First-principles data

SrZn2F6(0 1 0) surface (C2/m), 6.0 Å thick layer by N12 => EA 2.42 eV
TaNbMoAl9 (Fmm2) by r²SCAN => cell length a 5.401 Å, unit-cell parameter b 8.455 Å, length of lattice vector c 16.21 Å
MoNi7 (P-6m2), neutral Mo-on-Ni antisite (site 3 of 3), 24-atom cell, Mo-rich by DFT-LDA (remark: doubtful: it includes the strain energy of another functional's geometry) => energy of formation -0.03 eV
Ni2Cu5Al (Pbam), neutral copper vacancy (V_Cu) (site 3 of 3), supercell size: 32 atoms by WC => density of states N(E) averaged over approximately EF ± 0.4 eV 0.350 states/eV per atom
FePt2Ni (C2/m) by MACE-MPA-0 (machine-learned potential) => volume per atom 13.8 Å³/atom
Zr3WN6 (Cmc21) by GGA-PBEsol => calculated widest band gap in the vicinity of the Fermi level 1.507 eV, calculated E_LUMO − E_HOMO 1.507 eV
IrPdNi2Si2 (P4mm), neutral antisite nickel on the palladium sublattice (Ni_Pd), supercell size: 24 atoms by r²SCAN => mean outward displacement of first-shell atoms from the defect site -0.042 Å, maximum displacement of a host atom from its unrelaxed position 0.088 Å
CrP, (100) slab, approximately 9 Å thick, with V on the outermost Cr sites by HSE => net spin moment 0.58 Bohr magnetons per atom
ordered Mg0.5Zn0.5O (P3m1), neutral oxygen vacancy (V_O) (site 6 of 6), supercell size: 36 atoms by r²SCAN => mean outward displacement of first-shell atoms from the defect site -0.129 Å, maximum displacement of a host atom from its unrelaxed position 0.190 Å
Ba5CaMg4 (P4/mmm) by HSE => density of states N(E) averaged over approximately EF ± 0.2 eV 0.901 states/eV per atom
SrPtAuSn2, (100) slab, ~9 Å thick, indexed on the ordered crystal's axes, outermost Sn replaced by Ge by WC => calculated bandgap 0.00 eV
CuCr2Te4 (I41/amd), Bi substituting for Cu, 1 in 4 by PBEsol+DMFT => largest long-lived d-shell local moment in the paramagnetic state 3.409 μ_B, largest instantaneous d-shell moment m_inst 3.620 μ_B